r²SCAN gives a (001) slab of erbium iron germanide ErFe4Ge2 [Pnnm] (slab: large) a COOH adsorption energy using the regularized-restored SCAN (r²SCAN) functional of -2.28 eV, a HCOO adsorption energy using the regularized-restored SCAN (r²SCAN) functional of -3.05 eV and a r2SCAN adsorption energy difference (COOH minus HCOO) of 0.767 eV.
r²SCAN gives a (10-1) slab of Au5Ga2 intermetallic [C2/c] a COOH adsorption energy using the regularized-restored SCAN (r²SCAN) functional of -0.48 eV.
r²SCAN predicts that a (0001) slab of Au7Sn2 intermetallic [R-3m] has a COOH adsorption energy using the regularized-restored SCAN (r²SCAN) functional of -1.09 eV, a HCOO adsorption energy using the regularized-restored SCAN (r²SCAN) functional of -1.52 eV and a r2SCAN adsorption energy difference (COOH minus HCOO) of 0.438 eV.
r²SCAN predicts that the (111) surface of Mg3MnNi2 [Fd-3m] has a COOH adsorption energy using the regularized-restored SCAN (r²SCAN) functional of -1.76 eV.
r²SCAN gives a (001) slab of titanium bismuth telluride Ti3BiTe [P4/nmm] (slab: large) a COOH adsorption energy using the regularized-restored SCAN (r²SCAN) functional of 1.11 eV, a HCOO adsorption energy using the regularized-restored SCAN (r²SCAN) functional of -0.18 eV and a r2SCAN adsorption energy difference (COOH minus HCOO) of 1.281 eV.
r²SCAN predicts that the (001) surface of Ce2MgNi2 [P4/mbm] has a COOH adsorption energy using the regularized-restored SCAN (r²SCAN) functional of -2.36 eV, a HCOO adsorption energy using the regularized-restored SCAN (r²SCAN) functional of -3.96 eV and a r2SCAN adsorption energy difference (COOH minus HCOO) of 1.597 eV.